formula; system; theory; remark; result
low-density a-InGaZnO4 model with ρ = 5.53 g·cm⁻³; O atom (bonded to 1 In, 1 Ga and 2 Zn at 1.85 to 2.14 Å), defect-free, melt-quenched sample 3; r2SCAN with semicore states; "such values missed their lab check; a learned potential made the glass"; nuclear quadrupole coupling constant C_Q of ¹⁷O -2.05 MHz
amorphous In-Ga-Zn oxide (In:Ga:Zn = 2:1:3); "O atom (bonded to 1 In, 1 Ga and 1 Zn; 3.57 Å from the defect) at an O vacancy (charge +2; the missing O was bonded to 2 In and 2 Zn; nearest metals Zn at 2.5 Å, Zn at 2.5 Å, In at 2.5 Å, In at 3.0 Å and Zn at 3.1 Å)"; r2SCAN; "such values missed their lab check; a learned potential made the glass"; "nuclear quadrupole coupling constant C_Q of ¹⁷O 4.78 MHz; electric field gradient asymmetry parameter 0.51"
amorphous ternary oxide containing indium and zinc in a mole ratio of 1 to 3; "O atom (bonded to 1 In and 3 Zn; 3.23 Å from the defect) at an O vacancy (charge 0; the missing O was bonded to 1 In and 3 Zn; nearest metals Zn at 1.7 Å, In at 1.9 Å, Zn at 2.1 Å, Zn at 2.4 Å and Zn at 3.2 Å)"; LAK on r2SCAN geometries; "such values missed their lab check; a learned potential made the glass; it may ionize in a larger cell; the sign means little, as η is near 1"; nuclear quadrupole coupling constant C_Q of ¹⁷O 1.62 MHz
amorphous In-Ga-Zn oxide (In:Ga:Zn = 1:3:2); O atom (bonded to 1 In and 2 Ga at 1.93 to 2.10 Å), defect-free, quenched sample 1; r2SCAN; "such values missed their lab check; a learned potential made the glass"; "nuclear quadrupole coupling constant C_Q of ¹⁷O 4.42 MHz; electric field gradient asymmetry parameter 0.40"
amorphous In-Ga-Zn-O (In:Ga:Zn = 1:1:2); "O atom (bonded to 1 In and 2 Ga; 2.95 Å from the defect) at interstitial H (charge -1; as a hydroxyl; nearest metals Zn at 2.6 Å, Zn at 2.6 Å, Ga at 2.6 Å, Ga at 2.6 Å and In at 2.9 Å)"; LAK on r2SCAN geometries; "such values missed their lab check; a learned potential made the glass; metals trap two of the electrons, and in HSE06 such forms are almost never as stable as charge +1; includes a lasting rearrangement of the glass"; nuclear quadrupole coupling constant C_Q of ¹⁷O 4.73 MHz
amorphous In-Ga-Zn-O (In:Ga:Zn = 2:1:1); "O atom (bonded to 2 In and 1 Zn; 3.20 Å from the defect) at an O vacancy holding two H (charge +2; as one H on metal and a hydroxyl; the missing O was bonded to 4 In; nearest metals In at 2.0 Å, In at 2.3 Å, In at 2.4 Å, In at 2.7 Å and In at 3.6 Å)"; LAK on r2SCAN geometries; "such values missed their lab check; a learned potential made the glass"; nuclear quadrupole coupling constant C_Q of ¹⁷O 4.70 MHz
amorphous In-Ga-Zn-O (In:Ga:Zn = 4:1:1); O atom (bonded to 4 In at 2.13 to 2.28 Å) (the higher in coupling of 2 such), defect-free, melt-quenched sample 2; LAK on r2SCAN geometries; "such values missed their lab check; a learned potential made the glass"; nuclear quadrupole coupling constant C_Q of ¹⁷O 1.45 MHz
amorphous Ga-Zn oxide (Ga:Zn = 1:1); "O atom (neighbours Ga at 1.83 Å (which has 4 O), Ga at 1.85 Å (4 O), Zn at 1.99 Å (4 O); 2.5 Å from the defect) at interstitial H (charge -1; as H on metal; nearest metals Zn at 1.6 Å, Zn at 1.9 Å, Ga at 2.2 Å, Ga at 3.0 Å and Ga at 3.1 Å)"; LAK on r2SCAN geometries; "such values missed their lab check; a learned potential made the glass; usually not the lowest form at this charge"; "nuclear quadrupole coupling constant C_Q of ¹⁷O 5.09 MHz; electric field gradient asymmetry parameter 0.58"
amorphous In-Ga-Zn-O (In:Ga:Zn = 2:2:1); "O atom (bonded to 2 In and 1 Ga; 3.90 Å from the defect) at interstitial H (charge +1; as a hydroxyl; nearest metals Zn at 2.3 Å, In at 2.5 Å, Zn at 2.6 Å, In at 2.6 Å and In at 2.8 Å)"; r2SCAN; "such values missed their lab check; a learned potential made the glass"; "nuclear quadrupole coupling constant C_Q of ¹⁷O 3.01 MHz; electric field gradient asymmetry parameter 0.38"
amorphous In-Ga-Zn oxide (In:Ga:Zn = 1:3:6); "O atom (bonded to 1 Ga and 3 Zn; 2.99 Å from the defect) at interstitial H (charge -1; as H on metal; nearest metals Zn at 1.7 Å, In at 1.9 Å, Zn at 2.8 Å, Zn at 2.9 Å and Zn at 3.2 Å)"; LAK on r2SCAN geometries; "such values missed their lab check; a learned potential made the glass; usually not the lowest form at this charge"; nuclear quadrupole coupling constant C_Q of ¹⁷O 4.26 MHz
amorphous In-Ga-Zn-O (In:Ga:Zn = 4:2:3); "O atom (bonded to 1 In and 3 Zn; 3.15 Å from the defect) at interstitial H (charge +1; as a hydroxyl; nearest metals Ga at 2.3 Å, Zn at 2.4 Å, Ga at 2.8 Å, In at 3.1 Å and Zn at 3.2 Å)"; HSE06 on r2SCAN geometries; "such values missed their lab check; a learned potential made the glass; the sign means little, as η is near 1"; nuclear quadrupole coupling constant C_Q of ¹⁷O -1.84 MHz